{"compound": "monoclinic Ag8FeS8Sb7", "space_group": "Cm", "method": "r2SCANh", "ρ [g/cc]": 5.29, "energy above the convex hull of competing phases [meV/atom]": 123}
{"compound": "monoclinic Cl2F2Sn", "space_group": "C2/c", "method": "r2SCAN+rVV10", "heat of formation [eV atom⁻¹]": -1.94}
{"compound": "monoclinic Cr2NiS4", "space_group": "C2/m", "method": "r²SCAN", "ρ [g/cc]": 4.28, "energy above the convex hull of competing phases [meV/atom]": 11}
{"compound": "hexagonal B3Rh7(0001)", "space_group": "P63mc", "method": "r²SCAN", "γ_surf [J/m2]": 2.12}
{"compound": "cubic RhTe2(100)", "space_group": "Pa-3", "method": "RPBE", "RPBE E_ads(O2, molecular) [eV]": -0.11}
{"compound": "PrHgTl", "space_group": "P63/mmc", "system": "(11-20) surface", "method": "r²SCAN", "ΔE_ads of undissociated CH4 at the r²SCAN level [eV]": -0.19}
{"compound": "monoclinic BiCuO2", "space_group": "P21/m", "method": "vdW-DF3-opt2", "heat of formation [eV atom⁻¹]": -1.01}
{"compound": "SrCu3Si2", "space_group": "Cmcm", "method": "r²SCAN", "heat of formation [eV atom⁻¹]": -0.25}
{"compound": "monoclinic MgO6PdSm2", "space_group": "P21/c", "method": "r²SCAN", "remark": "4f moments left out", "net magnetic moment μ [Bohr magnetons per atom]": 0.00}
{"compound": "Hg2CdSeS2", "space_group": "Imm2", "method": "r2SCAN+rVV10", "net magnetic moment μ [Bohr magnetons per atom]": 0.00}
{"compound": "hexagonal MoRu7", "space_group": "P-6m2", "system": "H in an interstitial position", "method": "r²SCAN", "binding energy of an extra hydrogen atom to the host lattice [eV]": -0.08, "relaxation volume of one H interstitial [Å³]": 2.1, "total magnetic moment of the cell with one extra H atom relative to the pristine cell [μB]": 0.00}
{"compound": "orthorhombic B4Co4MgSc", "space_group": "Cmmm", "method": "r²SCAN", "heat of formation [eV atom⁻¹]": -0.39}
{"compound": "trigonal CaMg8O32P8Sr3", "space_group": "P-3", "method": "PBE0", "net magnetic moment μ [Bohr magnetons per atom]": 0.00}
{"compound": "hexagonal B3Ni7(10-10)", "space_group": "P63mc", "method": "PET-MAD, on structures that it relaxed and DFT didn't", "remark": "on (10−10), with the saddle 0.59 eV below the gas", "MLIP activation barrier Ea for H2 dissociation from the gas phase at MLIP-optimized geometries [eV]": 0.00}
{"compound": "orthorhombic BrIPb(001)", "space_group": "Pnma", "method": "r2SCAN+rVV10", "γ_surf [J/m2]": 0.28}
{"compound": "triclinic BaGa2GeSe6(010)", "space_group": "P1", "method": "band alignment in G0W0 (on r2SCAN's bands)", "remark": "from the mean of two faces 1.1 eV apart", "ionization energy (G0W0) [eV]": 6.87, "E_vac − E_CBM (G0W0, most stable face) [eV]": 3.67}
{"compound": "hexagonal In2SeTe", "space_group": "P-6m2", "system": "start: HSE06", "method": "G0W0@HSE06 (with r2SCAN's spin-orbit coupling added)", "lowest direct HSE06+G0W0 bandgap with SOC [eV]": 0.95, "minimum direct gap minus fundamental gap (G0W0 on HSE06, with spin-orbit coupling) [eV]": 0.00}
{"compound": "1T-Se2Sn(0001)", "method": "band alignment in G0W0 (on r2SCAN's bands)", "ionization energy (G0W0) [eV]": 6.62, "E_vac − E_CBM (G0W0, most stable face) [eV]": 5.53, "expt.": "Se2Sn (P-3m1): electron affinity = 5.18 eV (n-type)"}
{"compound": "tetragonal Cu5P7Sm4(102)", "space_group": "I-42m", "method": "r2SCAN+rVV10", "γ_surf [J/m2]": 1.11}
{"compound": "hexagonal BIr(21-30)", "space_group": "P-6m2", "method": "r²SCAN", "γ_surf [J/m2]": 2.17}
{"compound": "tetragonal AgInMg2Te4", "space_group": "I-42m", "system": "neutral Mg vacancy defect, in the magnesium-rich limit", "method": "r²SCAN", "defect formation enthalpy ΔHf [eV]": 3.88}
{"compound": "K3Bi2", "space_group": "C2/c", "system": "(111) surface", "method": "r2SCAN+rVV10", "γ_surf [J/m2]": 0.31}
{"compound": "Sn7SiO16", "space_group": "R-3", "method": "r2SCANh", "theoretical energy band gap [eV]": 2.68}
{"compound": "orthorhombic CoSiTa(013)", "space_group": "Pnma", "system": "nonmagnetic calculation", "method": "r²SCAN", "γ_surf [J/m2]": 2.94}
{"compound": "rhombohedral Ba3O9Sc4(01-12)", "space_group": "R-3m", "method": "r²SCAN", "γ_surf [J/m2]": 0.93}
{"compound": "orthorhombic Nd4Te3Zn", "space_group": "Cmmm", "method": "r2SCAN+rVV10", "heat of formation [eV atom⁻¹]": -1.36}
{"compound": "orthorhombic AsV(021)", "space_group": "Cmcm", "method": "r²SCAN", "γ_surf [J/m2]": 1.39}
{"compound": "SmIr3B2", "space_group": "P6/mmm", "system": "(10-11) surface", "method": "the study of adsorption in HSE06+D4 (starting from r2SCAN's structures)", "hydrogen adsorption energy E_ads at the HSE06-D4 level [eV]": -0.88, "sulfur adsorption energy E_ads at the HSE06-D4 level [eV]": -2.68, "difference in adsorption energies ΔE_ads(H) − ΔE_ads(S) from D4-corrected HSE06 [eV]": 1.80}
{"compound": "spinel In2MgS4", "method": "r2SCAN+rVV10", "heat of formation [eV atom⁻¹]": -1.06}
{"compound": "tetragonal K2O4U(001)", "space_group": "I4/mmm", "system": "slab: large", "method": "the study of adsorption in HSE06 (starting from r2SCAN's structures)", "CO adsorption energy (HSE06) [eV]": -0.08}
{"compound": "Ni8Sn7Ge(BO3)16", "space_group": "R-3", "method": "r2SCAN+U", "G-modulus [GPa]": 94, "Young's modulus (Y) [GPa]": 239}
{"compound": "tetragonal F4NiRb2", "space_group": "I4/mmm", "method": "HSE", "theoretical smallest valence-to-conduction band separation at the same k-point [eV]": 6.30}